First-principles data

## InGaZnO4 in a low-density amorphous state at 5.53 g/cm³, O atom (bonded to 2 In and 1 Ga; 3.54 Å from the defect) at interstitial H (charge +1; as a hydroxyl; nearest metals Ga at 2.5 Å, In at 2.7 Å, In at 2.7 Å, In at 2.8 Å and Zn at 3.1 Å)
HSE06 on r²SCAN geometries results
remark: such values missed their lab check; a learned potential made the glass
electric quadrupole coupling constant C_Q of the O-17 nucleus: 5.75 MHz

## intermediate of the gas-phase reaction SiCl(CH3)3 + Si(NH2)(OSiH3)3 → Si(CH3)3(NHSi(OSiH3)3) + HCl, singlet, whose only reacting bonds are the old H-N and the new Si-N; second reactant: a molecular model of an amino group on oxide; surface modeled: silicon oxynitride
r²SCAN-D4//ωB97X-D3(BJ) results
remark: not checked against measurements
enthalpy change from the free reactants at 298 K: 14.3 kJ mol⁻¹

## amorphous oxide with a metal composition of In:Ga:Zn = 5:1:6, In atom (bonded to 5 O and 1 H; to 5 O without the defect; 2.18 Å from the defect) at interstitial H (charge -1; as H on metal; nearest metals In at 1.9 Å, In at 2.0 Å, In at 2.2 Å, Zn at 2.9 Å and In at 3.5 Å)
HSE06 on r²SCAN geometries results
remark: such values missed their lab check, which had only other elements; a learned potential made the glass; usually not the lowest form at this charge; includes a lasting rearrangement of the glass
¹¹⁵In quadrupolar coupling constant C_Q: -280 MHz

## tetragonal PbTiO3 (P4mm), Ru on Pb's site
DFT-HSE06 results
minimum Ru–O interatomic distance in charge state +4: 1.61 Å
Δr(Ru) from the lattice site, q = +4: 0.78 Å
minimum Ru–O interatomic distance in charge state +1: 1.93 Å
Δr(Ru) from the lattice site, q = +1: 1.15 Å
minimum Ru–O interatomic distance in charge state 0: 2.01 Å
Δr(Ru) from the lattice site, q = 0: 1.24 Å